When CH3NCH adsorbed on Si-terminated NbSi2(10-12) is calculated with optB88-vdW//rev-vdW-DF2 (remark: the same calculation in rev-vdW-DF2 missed its lab check), the E_form (ref. CH₄(g), NH₃(g), H₂(g)) is 1.57 eV. We ran transition-state theory on r2SCAN+rVV10 on the reaction Si-H + HF → Si-F + H2 of one molecule with one Si-H bond in hydrogenated amorphous silicon carbonitride (SiCN:H) with 39% H (modelled as Si36N22C28H54) (at one 1.5 Å bond picked for a low transition state, with the attacked Si bonded to 1 H, 2 N and 1 C, and the leaving H to 1 Si) (remark: not checked against measurements; the glass is a bond-switching model; the highest of 2 saddles; no tunnelling or back reaction) and found that its log₁₀ A (pre-exponential factor A in s⁻¹, with zero-point correction, 25 °C) is 15.1, its log₁₀ of the elementary-step rate constant in s⁻¹ once the molecule has reached the bond, at 400 °C is 6.7, its log₁₀ of the pseudo-first-order rate constant per bond in s⁻¹, in equilibrium with gas at 1 bar and 400 °C is 2.7, its log₁₀ A (pre-exponential factor A in s⁻¹, with zero-point correction, 400 °C) is 14.4, its log₁₀ of the elementary-step rate constant in s⁻¹ once the molecule has reached the bond, at 900 °C is 9.9 and its log₁₀ of the pseudo-first-order rate constant per bond in s⁻¹, in equilibrium with gas at 1 bar and 900 °C is 4.8. When the reaction AlH3(N(CH3)3)(g) + MoO2I2(g) → Mo(s) + 1/2 AlI3(g) + 1/2 AlI(g) + HCN(g) + 2 CO(g) + 11/2 H2(g) is calculated with ωB97M-V with measured sublimation enthalpies (remark: this method missed its lab check), the enthalpy of reaction at 298 K is 2.42 eV. We ran r2SCAN-D4/SMD//B3LYP-D4 with no outer waters on the aqueous conversion of [TiO(C2H3O2)(OH)3(H2O)]²⁻ (distorted octahedral, singlet, ligand bound by 1 carboxyl O) to [Ti(C2H3O2)(OH)5]²⁻ (octahedral, singlet, ligand bound by 1 carboxyl O) (balanced by liquid water; ligand, in any protonation state: acetate) (remark: not checked against measurements) and found that its standard Gibbs energy change (ΔG°, 25 °C) is 2.9 kJ mol⁻¹. When the elementary step CH₂CHCC* + * → CHCHCC* + H* on Ru(101̄5) is calculated with RPBE//rev-vdW-DF2 (remark: not checked against measurements), the reaction energy with each species adsorbed separately is 0.15 eV. When substitutional Si on the C site near the SiO₂/4H-SiC(112̄0) interface (0.3 Å into the 4H-SiC from interface 2, at a site bonded to 1 O + 3 Si) is calculated with HSE06 (remark: one site in one model; one charge is only metastable; includes a wider rearrangement of the stack; this method missed its lab check; includes rebonding), the mass-weighted atomic displacement on charge capture or emission, ΔQ (0/-2) is 17.4 amu^½ Å. We ran r2SCAN+rVV10 on the reaction SiH3CH3(g) → SiH3* + CH3* (dissociative adsorption) at neighbouring atoms of two dimers in one row (bare Si and bare Si) on otherwise H-passivated Si(001)-2×1 surface (2.36 nm² cell) (remark: not checked against measurements) and found that its reactant adsorption energy (negative if bound) is -0.30 eV and its overall reaction energy, from the separated reactants to the product is -2.49 eV. When Mo on an outer site of N in free-standing monolayer MoSi2N4 is calculated with HSE06 (remark: such values missed their lab check), the (0/-1) thermodynamic transition level above the valence band edge is 2.31 eV, the (0/-1) thermodynamic transition level below the conduction band edge is -0.03 eV and the (0/-1) transition level referenced to vacuum is -3.48 eV. We ran HSE06 (partly with r2SCAN force constants) + T-matrix and Boltzmann transport on N substituting for O in cubic MgO in Fm3̄m (charge -1, no free-carrier scattering, 1e20 defects/cm³) (remark: the same calculation in r2SCAN missed its lab check on dopants that give free carriers) and found that its mean phonon-defect scattering rate τ⁻¹ at 2 THz from the mass perturbation V_M alone is 0.00056 ns⁻¹, its mean phonon-defect scattering rate τ⁻¹ at 3 THz from the mass perturbation V_M alone is 0.0027 ns⁻¹, its mean phonon-defect scattering rate τ⁻¹ at 4 THz from the mass perturbation V_M alone is 0.0079 ns⁻¹, its mean phonon-defect scattering rate τ⁻¹ at 6 THz from the mass perturbation V_M alone is 0.033 ns⁻¹, its mean phonon-defect scattering rate τ⁻¹ at 8 THz from the mass perturbation V_M alone is 0.050 ns⁻¹ and its mean phonon-defect scattering rate τ⁻¹ at 12 THz from the mass perturbation V_M alone is 3.4 ns⁻¹. When SiMe3(NHSiMe3) adsorbed on bare cubic TaN(100), distorted (coverage 0.65 per nm², reacted: split into SiC3H10N (on Ta) and SiC3H9 (on Ta), 1 Si-N bond opened) is calculated with r2SCAN+rVV10 (remark: this method missed its lab check; the thin slab distorts; the surface is metastable, as it has a lower form; other products may be lower), the reactive adsorption energy from the gas (negative if exothermic) is -1.99 eV. We ran harmonic transition-state theory on RPBE//rev-vdW-DF2 on the reaction cyclo[CH(CH3)CH2CH2CH2CH2]* → cyclo[C(CH3)CH2CH2CH2CH2]* + H* on Ir(211) (remark: the reactant is unbound in this method, so this means little) and found that its log10 of the forward rate coefficient in s⁻¹ at 200 °C is 5.0, its log10 of the forward rate coefficient in s⁻¹ at 300 °C is 6.2 and its log10 of the forward rate coefficient in s⁻¹ at 400 °C is 7.1. When an adlayer of atomic Si on Ru/Si-terminated CsCl-type RuSi(110) (0.97 nm² cell) is calculated with optB88-vdW//rev-vdW-DF2 (remark: not checked against measurements; lies above a mixture of thinner and denser layers in rev-vdW-DF2), the E_f per adsorbate at 4.1 nm⁻² (average, referenced to SiH₄(g) and H₂(g)) is -0.16 eV, the E_f per adsorbate at 6.2 nm⁻² (average, referenced to SiH₄(g) and H₂(g)) is -0.16 eV and the E_f per adsorbate at 8.2 nm⁻² (average, referenced to SiH₄(g) and H₂(g)) is -0.19 eV. When gaseous NbO(NH2) (name: amidooxoniobium) is calculated with ωB97X-D3(BJ), the Nb-O internuclear distance is 1.690 Å, the Nb-N internuclear distance is 1.988 Å and the angle between the Nb–N and Nb–O bonds is 115 °. When interstitial oxygen in amorphous gallium zinc oxide (Ga:Zn = 2:1) (at a site where it rests at charge 0 as a peroxide ion, with O bonded to Ga at 1.92 Å, Zn at 1.96 Å, and O bonded to Ga at 1.87 Å, Fermi level at the conduction band minimum, against ½O2) is calculated with DD-PBE0 (remark: a learned potential made the glass; not checked against measurements, and a related check on crystals missed; one site in one model), the defect formation energy, q = 0 is 1.30 eV and the defect formation energy, q = -2 is -3.56 eV. When the band of the O-H stretch of weakly hydrogen-bonded OH bonded to Si (2 modes per cell) at the reacting site before the step O-H* + SiMe2(NMe2)2 → O-SiMe2(NMe2)* + HNMe2 on Q³ α-cristobalite SiO₂(101) surface (4.9 SiOH nm⁻²) (1.6 nm² cell) is calculated with PBEsol (remark: not checked against measurements; rough, from few k-points), the infrared band strength per cell, summed over the two in-plane axes is 1100 km/mol. When the gas-phase dissociative electron attachment e⁻ + Mg(OH)(OMe) → Mg(OMe) + OH⁻ is calculated with r2SCAN-D4//ωB97X-D3(BJ) (remark: not checked against measurements), the thermochemical reaction threshold ΔE(0 K) is 2.82 eV. When polar o-Hf₀.₅Zr₀.₅O₂ with 3.12% of the cations replaced by Zn and 1.56% of the O sites left vacant as compensation (stress-free, one quasi-random Zr16Hf15ZnO63 cell, single domain, axis 1 the long one and 3 along the polarization as counted from fluorite) is calculated with r²SCAN (remark: not checked against measurements), the elastic stiffness coefficient c44 (Voigt notation) is 83 GPa, the elastic stiffness coefficient c55 (Voigt notation) is 79 GPa and the elastic stiffness coefficient c66 (Voigt notation) is 116 GPa. We ran HSE06 on r2SCAN geometries on an O atom (bonded to 3 Ga; 2.59 Å from the defect) at an O vacancy holding two H (charge 0; as two H on metals; the missing O was bonded to 3 Ga; nearest metals Ga at 1.6 Å, Ga at 1.8 Å, Ga at 2.7 Å, Ga at 2.8 Å and Ga at 3.4 Å) in amorphous Ga2O3 (remark: such values missed their lab check; a learned potential made the glass) and found that its ¹⁷O quadrupole coupling constant (C_Q) is 6.80 MHz. When gaseous SiMe2(nPr)⁻ (singlet, anion of: dimethyl(propyl)silicon) is calculated with ωB97X-D3(BJ), the Si–C distance (center to ligand) is 1.951 Å, the smallest angle subtended at silicon by two bonded carbon atoms is 97 ° and the maximum C–Si–C valence angle is 98 °. When the reaction Hf(NMe2)4 → Hf(NMe2)3* + NMe2* (Hf(NMe2)4 = tetrakis(dimethylamido)hafnium) on bare Pt(111) (1.07 nm² cell) is calculated with rev-vdW-DF2//r2SCAN+rVV10 (remark: r2SCAN+rVV10 missed its lab check on barriers; a higher saddle may lie on the way; crowded by its periodic images; its electronic state is in doubt), the ΔE‡ (from the adsorbed state) is 0.92 eV and the energy of the transition state with respect to the separated reactants is -2.56 eV. When the removal of one surface atom as H2O(g) on initially clean amorphous HfO₂ after adsorption of 15.1 HF/nm² (1.20 nm² cell) is calculated with rev-vdW-DF2//r2SCAN+rVV10 (remark: not checked against measurements; a rebuilt layer, which a real surface needn't reach; an upper bound; one patch of a glass that a learned potential made), the removal energy at the easiest site found, with any ligands taken from the surface is 0.80 eV. When the W_In-H complex near the amorphous Al₂O₃/bixbyite In₂O₃(001) interface (3.7 Å into the bixbyite In2O3 from interface 1) is calculated with r²SCAN (remark: one site in one model; one charge is only metastable; the passivant doesn't stay bonded at the defect; the same calculation in HSE06 missed its lab check), the ε(+3/+2) − E_VBM of bixbyite In₂O₃ is 2.13 eV and the ε(+2/+1) − E_VBM of bixbyite In₂O₃ is 2.36 eV. We ran DD-RSH-CAM on Hf on Ti's site in tetragonal PbTiO3 in P4mm and found that its d_min(Hf–O), q = 0 is 1.91 Å and its displacement of Hf from the lattice site in charge state 0 is 0.03 Å. When the gas-phase reaction Mg(dmae)2 → Mg(dmae) + dmae (dmae: 2-dimethylaminoethoxo) is calculated with a collision-limit estimate on ωB97M-V//PBE0-D3(BJ) (remark: not checked against measurements), the maximum possible log10 k∞ at 200 °C, k∞ in s⁻¹ is -33.3, the maximum possible log10 k∞ at 300 °C, k∞ in s⁻¹ is -23.7 and the maximum possible log10 k∞ at 400 °C, k∞ in s⁻¹ is -17.0.